DFT results

Compound, Case, Theory, Remark, Result
"fluorinated anatase TiO2(001) with 4.7 terminal F per nm², after replacement of 4.7 O per nm² by 2 F each", "reaction O(surface) + F2(g) → 2 F(surface) + 1/2 O2(g), periodic surface cell, 1.28 nm² in area", r2SCAN+rVV10, "not checked against measurements; a rebuilt layer, which a real surface needn't reach", "cumulative average reaction energy up to this coverage, starting from zero -4.65 eV"
"diamond(111), with one H on each top C atom, after adsorbing 9.1 O per nm²", "reaction H2O(g) → O(surface) + H2(g), periodic surface cell, 0.88 nm² in area", (RPA+rSE)@PBEsol//r2SCAN+rVV10, r2SCAN+rVV10 missed its lab check on metals, "cumulative average reaction energy up to this coverage, starting from zero 0.54 eV"
initially bare Si-Co-Si-trilayer-terminated CoSi2(111) after adsorption of 0.9 O per nm², "reaction O(g) → O(surface), periodic surface cell, 1.10 nm² in area", r2SCAN+rVV10, not checked against measurements, "cumulative average reaction energy up to this coverage, starting from zero -5.55 eV"
initially unpassivated gold (100) surface with fluorine adsorbed to an areal density of 0.7 atoms/nm², "reaction HF(g) → F(surface) + 1/2 H2(g), periodic surface cell, 1.34 nm² in area", RPBE//r2SCAN+rVV10, r2SCAN+rVV10 missed its lab check, "cumulative average reaction energy up to this coverage, starting from zero 1.08 eV"
"initially unpassivated silicon (111), 2×2 adatom model with rest atoms, after adsorbing 2.6 iodine atoms per nm²", "reaction 1/2 I2(g) → I(surface), periodic surface cell, 1.53 nm² in area", r2SCAN+rVV10, "this method missed its lab check on metals; a rebuilt layer, which a real surface needn't reach", "cumulative average reaction energy up to this coverage, starting from zero -2.09 eV; average ΔE of reaction over the coverage range from 1.3 per nm² to the present coverage -2.04 eV"
"Ge(100) slab with S surface coverage of 12.5 atoms per square nanometre, built from the bare p(2×2) surface with buckled dimers", "reaction H2S(g) → S(surface) + H2(g), periodic surface cell, 1.28 nm² in area", RPBE//r2SCAN+rVV10, "r2SCAN+rVV10 missed its lab check on metals; a rebuilt layer, which a real surface needn't reach", "cumulative average reaction energy up to this coverage, starting from zero -0.39 eV"
initially unpassivated molybdenum (211) surface with sulfur adsorbed to an areal density of 6.2 atoms/nm², "reaction 1/2 S2(g) → S(surface), periodic surface cell, 0.97 nm² in area", rev-vdW-DF2//r2SCAN+rVV10, r2SCAN+rVV10 missed its lab check; r2SCAN+rVV10's magnetism here may be an artefact, "cumulative average reaction energy up to this coverage, starting from zero -3.52 eV; average ΔE of reaction over the coverage range from 4.1 per nm² to the present coverage -3.29 eV"
clean SrO-terminated tetragonal SrTiO3(001) surface after substitution of 0.8 O nm⁻² by 2 F each, "reaction O(surface) + F2(g) → 2 F(surface) + 1/2 O2(g), periodic surface cell, 1.21 nm² in area", RPBE//r2SCAN+rVV10, not checked against measurements, "cumulative average reaction energy up to this coverage, starting from zero -5.63 eV"
"GaN(10-10) terminated by one NH2 per top Ga and one H per top N, after NH2→F substitution of 6.1 per nm²", "reaction NH2(surface) + HF(g) → F(surface) + NH3(g), periodic surface cell, 0.99 nm² in area", HSE06//r2SCAN+rVV10, not checked against measurements, "cumulative average reaction energy up to this coverage, starting from zero -0.75 eV; average ΔE of reaction over the coverage range from 4.1 per nm² to the present coverage -0.46 eV"
"initially bare Ru(0001), after adsorbing 1.3 I per nm²", "reaction HI(g) → I(surface) + 1/2 H2(g), 0.76 nm² cell", rev-vdW-DF2//r2SCAN+rVV10, r2SCAN+rVV10 missed its lab check, "cumulative average reaction energy up to this coverage, starting from zero -2.47 eV"
"initially bare ZrN(100), after adsorbing 14.3 H per nm²", "reaction 1/2 H2(g) → H(surface), 0.84 nm² cell", rev-vdW-DF2//r2SCAN+rVV10, "not checked against measurements; a rebuilt layer, which a real surface needn't reach", "cumulative average reaction energy up to this coverage, starting from zero -0.04 eV; average ΔE of reaction over the coverage range from 9.5 per nm² to the present coverage -0.10 eV"
"initially bare NiSi(010), in the setting Pnma, whose b is the shortest axis, after adsorbing 10.6 O per nm²", "reaction 1/2 O2(g) → O(surface), 1.13 nm² cell", r2SCAN+rVV10, "not checked against measurements; a rebuilt layer, which a real surface needn't reach; the starting surface has a lower form", "cumulative average reaction energy up to this coverage, starting from zero -4.09 eV; average ΔE of reaction over the coverage range from 7.1 per nm² to the present coverage -4.20 eV"